Compound; Space group; Method; Remark; Result
Pb8Ge7VF48; P-1; r2SCAN; the magnetic order is undecided; "largest atomic moment 0.76 μB; magnetisation 0.01 T; lead of parallel spins over the best other order 0.0 meV per magnetic atom"
V3Si2O8; Cmce; r²SCAN+rVV10; -; "largest atomic moment 1.75 μB; magnetisation 0.00 T; lead of parallel spins over the best other order -124 meV per magnetic atom"
Li2FeGaO4; Pc; r2SCAN; -; "largest atomic moment 3.60 μB; magnetisation 0.00 T; lead of parallel spins over the best other order -204 meV per magnetic atom"
L10 PtV; -; r2SCAN; -; "largest atomic moment 1.10 μB; magnetisation 0.00 T; size of the spin polarisation at Fermi level 0.00 %; lead of parallel spins over the best other order -43 meV per magnetic atom"
AgZn15O12S4; Cm; r2SCAN; the magnetic order is undecided; "largest atomic moment 0.24 μB; magnetisation 0.03 T; lead of parallel spins over the best other order -5 meV per magnetic atom"
IrMn5; Cmmm; r2SCAN; the magnetic order is undecided; "largest atomic moment 3.83 μB; magnetisation 0.42 T; size of the spin polarisation at Fermi level 15 %; lead of parallel spins over the best other order -293 meV per magnetic atom"
Ti5InN4; P6_3/mmc; r2SCAN; the magnetic order is undecided; "largest atomic moment 0.19 μB; magnetisation 0.05 T; size of the spin polarisation at Fermi level 17 %; lead of parallel spins over the best other order 1 meV per magnetic atom"
Ba3Fe3Ge2NbO14; P321; r²SCAN+U; the magnetic order is undecided; "largest atomic moment 3.81 μB; magnetisation 0.17 T; lead of parallel spins over the best other order -21 meV per magnetic atom"
CuSc2Si2; C2/m; r2SCAN; the magnetic order is undecided; "largest atomic moment 0.14 μB; magnetisation 0.06 T; size of the spin polarisation at Fermi level 36 %"
CaMn3P4O14; P2_1/c; r2SCAN; the magnetic order is undecided; "largest atomic moment 4.23 μB; magnetisation 0.22 T; lead of parallel spins over the best other order -7 meV per magnetic atom"
TiZr4Sr23O32; Cmmm; r2SCAN; -; "largest atomic moment 1.37 μB; magnetisation 0.00 T; lead of parallel spins over the best other order -1 meV per magnetic atom"
PuNi2Ga; P63/mmc; r2SCAN; -; "largest atomic moment 4.63 μB; magnetisation 0.00 T; size of the spin polarisation at Fermi level 0.00 %; lead of parallel spins over the best other order -26 meV per magnetic atom"
GdNaBr4; P2/c; r²SCAN+rVV10; -; "largest atomic moment 6.96 μB; magnetisation 0.00 T; lead of parallel spins over the best other order -1 meV per magnetic atom"
Li2RuO3; C2/m; r2SCAN; the magnetic order is undecided; "largest atomic moment 0.58 μB; magnetisation 0.00 T; size of the spin polarisation at Fermi level 0.00 %; lead of parallel spins over the best other order -1 meV per magnetic atom"
In3Ca8; P-1; r²SCAN+rVV10; the magnetic order is undecided; "largest atomic moment 0.10 μB; magnetisation 0.02 T; size of the spin polarisation at Fermi level 42 %"
CaMg2Ni9; R-3m; r2SCAN; -; "largest atomic moment 0.55 μB; magnetisation 0.29 T; size of the spin polarisation at Fermi level 49 %; lead of parallel spins over the best other order 18 meV per magnetic atom"